formula & symmetry & method & remark & mixing enthalpy with respect to Cm NbMo$_{2}$Se$_{6}$ and Cm NbW$_{2}$Se$_{6}$ [meV per atom] \\
\hline
NbMoWSe6 & Cm & r²SCAN & doubtful: it includes the strain energy of another functional's geometry & -1.036 \\